First-principles data

Compound, Case, Method, Remark, ΔE_seg of the lowest-energy segregation site vs. the most stable bulk Rh site (negative = favourable) [eV]
N at the Σ5 (210)[001] symmetric tilt grain boundary in fcc Rh, 1.24 solute atoms per nm², DFT (PBEsol), the same calculation in r2SCAN missed its lab check, -1.23